compound, symmetry, system, theory, remark, result
IrPTe, "Pbca, #61", holes, HSE06 + SOC, -, thermopower at 600 K for a doping level of 1e+18 cm⁻³ 660 μV K⁻¹; thermopower at 600 K for a doping level of 1e+19 cm⁻³ 462 μV K⁻¹; thermopower at 600 K for a doping level of 1e+20 cm⁻³ 267 μV K⁻¹; thermopower at 600 K for a doping level of 1e+21 cm⁻³ 90 μV K⁻¹
Sr2PO3N, Pnma, holes, HSE06 + SOC, -, thermopower at 600 K for a doping level of 1e+18 cm⁻³ 709 μV K⁻¹; thermopower at 600 K for a doping level of 1e+19 cm⁻³ 510 μV K⁻¹; thermopower at 600 K for a doping level of 1e+20 cm⁻³ 312 μV K⁻¹; thermopower at 600 K for a doping level of 1e+21 cm⁻³ 116 μV K⁻¹
Cu2MgSiSe2S2, "Fmm2, #42", conduction-band electrons, HSE06 + SOC, -, thermopower at 600 K for a doping level of 1e+18 cm⁻³ -404 μV K⁻¹; thermopower at 600 K for a doping level of 1e+19 cm⁻³ -214 μV K⁻¹; thermopower at 600 K for a doping level of 1e+20 cm⁻³ -85 μV K⁻¹
Ag2HgGeTe2S2, C2, electrons, HSE06 + SOC, -, thermopower at 600 K for a doping level of 1e+18 cm⁻³ -324 μV K⁻¹; thermopower at 600 K for a doping level of 1e+19 cm⁻³ -150 μV K⁻¹; thermopower at 600 K for a doping level of 1e+20 cm⁻³ -83 μV K⁻¹
Y3Ag3SnS8, "R-3m, #166", holes, r2SCAN + SOC, "The undoped crystal's own electrons and holes change the coefficient by 10 μV/K or more up to 10¹⁹ per cm³ at 600 K and up to 10²⁰ at 900 K, and the second set's often at heavier doping and lower temperature too. Those values, of which some even have their sign reversed, hang on the gap, and on giving electrons and holes the same relaxation time. r2SCAN usually makes a gap too narrow. HSE06 gives these bands a gap of 1.05 eV", thermopower at 600 K for a doping level of 1e+18 cm⁻³ 138 μV K⁻¹; thermopower at 600 K for a doping level of 1e+19 cm⁻³ 444 μV K⁻¹; thermopower at 600 K for a doping level of 1e+20 cm⁻³ 276 μV K⁻¹; thermopower at 600 K for a doping level of 1e+21 cm⁻³ 99 μV K⁻¹
KYSiS4, "P21, #4", holes, r2SCAN + SOC, -, thermopower at 600 K for a doping level of 1e+18 cm⁻³ 735 μV K⁻¹; thermopower at 600 K for a doping level of 1e+19 cm⁻³ 536 μV K⁻¹; thermopower at 600 K for a doping level of 1e+20 cm⁻³ 339 μV K⁻¹; thermopower at 600 K for a doping level of 1e+21 cm⁻³ 148 μV K⁻¹
Cs2LiNbS4, "P-1, #2", holes, r2SCAN + SOC, -, thermopower at 600 K for a doping level of 1e+18 cm⁻³ 756 μV K⁻¹; thermopower at 600 K for a doping level of 1e+19 cm⁻³ 558 μV K⁻¹; thermopower at 600 K for a doping level of 1e+20 cm⁻³ 360 μV K⁻¹; thermopower at 600 K for a doping level of 1e+21 cm⁻³ 168 μV K⁻¹
Rb2Li14Pb3O14, "Immm, #71", conduction-band electrons, r2SCAN + SOC, -, thermopower at 600 K for a doping level of 1e+18 cm⁻³ -518 μV K⁻¹; thermopower at 600 K for a doping level of 1e+19 cm⁻³ -322 μV K⁻¹; thermopower at 600 K for a doping level of 1e+20 cm⁻³ -145 μV K⁻¹; thermopower at 600 K for a doping level of 1e+21 cm⁻³ -39 μV K⁻¹
Mg4ZnSe5, R3m, electrons, r2SCAN + SOC, -, thermopower at 600 K for a doping level of 1e+18 cm⁻³ -392 μV K⁻¹; thermopower at 600 K for a doping level of 1e+19 cm⁻³ -204 μV K⁻¹; thermopower at 600 K for a doping level of 1e+20 cm⁻³ -59 μV K⁻¹
InSbTe3, R3m, electrons, r2SCAN + SOC, "The undoped crystal's own electrons and holes change the coefficient by 10 μV/K or more up to 10¹⁹ per cm³ at 300 K, up to 10²⁰ at 600 K and up to 10²⁰ at 900 K, and the second set's often at heavier doping and lower temperature too. Those values hang on the overlap, and on giving electrons and holes the same relaxation time. r2SCAN can close a real gap. HSE06 gives these bands a gap of 0.12 eV", thermopower at 600 K for a doping level of 1e+18 cm⁻³ -86 μV K⁻¹; thermopower at 600 K for a doping level of 1e+19 cm⁻³ -105 μV K⁻¹; thermopower at 600 K for a doping level of 1e+20 cm⁻³ -170 μV K⁻¹; thermopower at 600 K for a doping level of 1e+21 cm⁻³ -79 μV K⁻¹
Zn2(AsO4)(OH), "P-1, #2", conduction-band electrons, r2SCAN + SOC, -, thermopower at 600 K for a doping level of 1e+18 cm⁻³ -453 μV K⁻¹; thermopower at 600 K for a doping level of 1e+19 cm⁻³ -259 μV K⁻¹; thermopower at 600 K for a doping level of 1e+20 cm⁻³ -97 μV K⁻¹
Sr2Zn3(PO4)2(TeO3)2, P21/c, holes, r2SCAN + SOC, "The holes are so heavy that they may hop rather than move in bands, which the calculation assumes", thermopower at 600 K for a doping level of 1e+18 cm⁻³ 792 μV K⁻¹; thermopower at 600 K for a doping level of 1e+19 cm⁻³ 593 μV K⁻¹; thermopower at 600 K for a doping level of 1e+20 cm⁻³ 394 μV K⁻¹; thermopower at 600 K for a doping level of 1e+21 cm⁻³ 191 μV K⁻¹